CdHgSTe (Pm), neutral vacant cadmium site (Va(Cd)) (next to 2 S and 2 Te), 24-atom cell by r²SCAN => calculated widest gap in the density of states around EF 0.430 eV, calculated energy of the lowest unoccupied state relative to the highest occupied state 0.000 eV
Cd3SeTe2 (C222), arsenic on the tellurium site (As(Te)) (site 2 of 3), 12.5% As by B3LYP (remark: doubtful: the k-mesh, or the interpolation on it, may be too coarse) => calculated widest gap in the density of states around EF 0.749 eV, total spin moment ms of the cell 1 μB, largest on-site spin moment 0.214 μB